Computed values

With r2SCAN molecular dynamics, we obtain for one impact of a neutral 75 eV Ar atom on clean Mo(110) (θi = 0° from the normal, aim point 0.1 Å off the topmost Mo, impact parameter b = 0.10 Å (top Mo) and 1.47 Å (Mo, 2.1 Å deep), T_slab = 0 K, depth = 0 at the topmost host atom, positive downward) (remark: one trajectory, not a mean) a projectile dNN (t = 0.7 fs) of 4.17 angstrom, a projectile dNN (t = 4.1 fs) of 3.52 angstrom, a projectile dNN (t = 7.5 fs) of 2.87 angstrom, a projectile dNN (t = 10.9 fs) of 2.22 angstrom, a projectile dNN (t = 14.5 fs) of 1.59 angstrom and a projectile dNN (t = 17.8 fs) of 1.23 angstrom.
Calculations on Na substituting for Ga (Na_Ga) in luzonite Ga3AlAs4 (ordered alloy) with r2SCAN with HSE06 band edges (remark: such peaks were too low in GaN) yield a peak photon energy emitted if electron capture by the -1 charge state is radiative of 0.80 eV.
Calculations on Si on C's site next to Ti on Si's site in 4H-SiC in P63mc (4H polytype, charge +3, Cs symmetry, local vibrational mode: the 4th highest of 6, mostly of atoms other than the defect's Si, in a phonon gap) with DFT-r2SCAN (remark: the ground state's spin is unsure) yield a kinetic energy fraction of the mode localized on a C neighbor at 1.93 Å from the defect Si of 0.26, a kinetic energy fraction of the mode localized on a C neighbor at 1.87 Å from the defect Si of 0.23, a modal kinetic energy fraction (one Si at 2.45 Å from the defect Si) of 0.09, a kinetic energy fraction of the mode localized on a C neighbor at 1.88 Å from the defect Si of 0.06 and a modal kinetic energy fraction (one Si at 2.44 Å from the defect Si) of 0.04.
With DD-RSH-CAM, we obtain for Co on Y's site in YAG (Y3Al5O12) in Ia-3d (remark: the carriers may be the host's own; a charge may not be stable; a further charge may be stable; this method missed its lab check) a most positive stable charge of 2 e.
With ωB97M-V/SMD//B3LYP-D4, we obtain for joint attack of aqueous HF and H3O⁺ on cluster-modeled low-k organosilicate (Si(CH3)F2-OSiH3) with Si-O bond rupture (3 extra explicit H2O, [preassociated etchant] = 1 M, associative mechanism) (remark: this method missed its lab check) an effective activation Gibbs energy at 25 °C (maximum rise above the lowest preceding minimum, reactants included) of 63.3 kJ/mol and a per-bond log10 TST rate (rate in s⁻¹) for 1 M preassociated etchant at T = 25 °C of 1.7.
Calculations on SiC (polytype 3C, space group F-43m, dopant Se, C-site dopant occupancy 3.12%, concentration 1.5×10²¹ cm⁻³) (periodic neutral impurities, r2SCAN lattice of the undoped host, spin-orbit coupling neglected) with LAK on r2SCAN geometries (remark: the same calculation in HSE06 missed its lab check; the mass is rough, as the band is strongly mixed) yield a conduction-electron optical mass m_opt of 0.412 mₑ and a Drude plasma frequency of 3.18 eV.
With rev-vdW-DF2//r2SCAN+rVV10, we obtain for the reaction La* + 3 Hacnac(g) → La vacancy holding 3 H + La(acnac)3(g) (acnac = 4-iminopent-2-en-2-olate) at a top La atom (originally bonded to 6 O) on bare hexagonal La2O3(0001) (1.20 nm² cell) (remark: r2SCAN+rVV10 missed its lab check on which materials etch) an overall reaction energy, normalized per atom removed of -0.54 eV.
Calculations on a shorted capacitor of tetragonal (P4mm) PbZr0.5Ti0.5O3 (001) between Pd(001) electrodes (16 cation planes thick, ending in (Zr,Ti)O2 below and PbO above, ordered alloy, fcc Pd strained to fit the film, single domain, polarized away from the top interface) with PBEsol on r2SCAN+rVV10 geometries (remark: the same calculation in HSE06 missed its lab check; an interface reacted) yield an electron barrier Φe at the interface with negative bound polarization charge of 1.54 eV, an electron barrier Φe at the interface with positive bound polarization charge of 0.38 eV, a p-type Schottky barrier with polarisation pointing away from the interface of 0.87 eV and a hole barrier height for polarization directed toward the interface of 2.02 eV.
With DFT-r2SCAN, we obtain for a H–C defect pair (H_i–C_As) in cubic aluminum arsenide (charge -2, C2v symmetry, local vibrational mode: the 14th highest of 14, mostly of atoms other than the defect's H and C, in a phonon gap) (remark: its lab check passed, but had no case like this) a ¹²C→¹³C isotope shift of the harmonic frequency for the defect's C atom of -0.6 cm⁻¹.
With r2SCAN+rVV10, we obtain for the reaction Zn-O + H2O → Zn-OH + H-O of one molecule with one Zn-O bond in ZnSnO3 with an amorphous structure (at one typical 2.06 Å bond of the attacked ZnO5 unit, leaving-group O attached to 2 Sn and 2 Zn, its other bonds at 104°, 109° and 110° to this one) (remark: this method missed its lab check on reaction energies; a learned potential made the glass; other bonds change too; the search is unsure in glasses with a metal; the energy may include a settling of the glass) a ΔEr with respect to the isolated gas molecule and the empty glass host (exothermic if < 0) of 0.92 eV.
With DD-RSH-CAM, we obtain for Gd substituting for C (Gd_C) in orthorhombic silicon carbodiimide nitride (Si2CN4) in Aea2 (remark: a further charge may be stable; this method missed its lab check) a most positive stable charge of 3 e and a minimum stable charge q_min of -1 e.
With PBEsol on r2SCAN geometries, we obtain for K migration by the vacancy mechanism in Ti2CN in I41/amd (an ordered alloy, on Ti's site, paired with a vacancy of Ti) (remark: the same calculation in r2SCAN missed its lab check) a Q at fixed vacancy concentration of 4.01 eV.
Calculations on interstitial Be at the core of the 30° Shockley partial dislocation with B core atoms in cubic boron arsenide (BAs) in F-43m (Burgers vector 1/6⟨112⟩, line along ⟨110⟩, glide plane (111), core structure: glide set, with its core atoms paired along the line, one defect per 13.5 Å of line) with HSE06 on r2SCAN geometries (remark: the same calculation in r2SCAN missed its lab check in Si) yield a defect–dislocation interaction energy at EF = Eg/2 above the VBM, attraction counted as positive, charge 0 at the core and +2 in bulk of 2.58 eV and a segregation energy to the dislocation for charge state 0, sign chosen so that positive means attraction of 3.63 eV.
Calculations on the reaction Ga* + 3 F* + 2 C2H6(g) → Ga vacancy + GaF(C2H5)2(g) + 2 HF(g) at a top Ga atom (originally bonded to 5 F) on amorphous-state GaF3 (A = 1.39 nm² per surface cell) with ωB97M-V//r2SCAN+rVV10 (remark: r2SCAN+rVV10 missed its lab check on which materials etch; one site of one small amorphous model) yield an overall reaction energy, normalized per atom removed of 4.61 eV.
With DFT-HSE06, we obtain for a near-interface N–H complex (N on the Si site) in Si4O5N2/Si(001) (d_int = 7.3 Å (in Si, from interface #1)) (remark: one site in one model; shallow levels aren't counted; the passivant doesn't stay bonded at the defect) a stable charge state throughout the Si band gap of 0.00 e.
Calculations on the recoil ejection of GaCl from the surface of Cl-modified GaAs(110) (1.5 Cl nm⁻² added to the bare surface) (individual trajectory after a 5.022 eV surface-normal kick toward the vacuum on GaCl as a whole, linked to the slab by 3 Ga–As bonds, its Ga located 1.79 Å below the uppermost atom, 1.35 nm² cell at 0 K) with r2SCAN molecular dynamics yield a backward pull on the GaCl unit 17.08 fs into the trajectory of 1.77 eV/Å, a backward pull on the GaCl unit 36.2 fs into the trajectory of 2.22 eV/Å, a backward pull on the GaCl unit 57.67 fs into the trajectory of 2.19 eV/Å, a backward pull on the GaCl unit 87.1 fs into the trajectory of 1.73 eV/Å, a backward pull on the GaCl unit 122.82 fs into the trajectory of 1.31 eV/Å and a backward pull on the GaCl unit 185.34 fs into the trajectory of 0.44 eV/Å.